Computed values

diamond (carbon), defect pair of substitutional S and substitutional O, charge +1, spin 1/2, about Cs symmetry, nucleus: C with 4 C at 1.50 to 1.56 Å, 1.5 Å from the atom with the most spin by r²SCAN on HSE06 geometries (remark: in a test radical the isotropic part was over 25% off the all-electron value) -> isotropic ¹³C hyperfine coupling a -17.5 MHz, axial ¹³C hyperfine coupling b (A∥ = a + 2b) 0.80 MHz
4H-carborundum, defect pair of Si-site Ti and a Si-on-C antisite, 4H polytype, charge +1, spin 1/2, on the quasi-cubic site of C and the quasi-cubic site of Si, about C3v symmetry, nucleus: C with 3 Si at 1.86 to 1.90 Å and 1 Ti at 1.97 Å, 3.02 Å from the atom with the most spin, mean of 3 alike by PBEsol on HSE06 geometries -> isotropic ¹³C hyperfine coupling a 5.99 MHz, axial ¹³C hyperfine coupling b (A∥ = a + 2b) 4.38 MHz, net spin on the atom (in its Voronoi cell) 0.043 electrons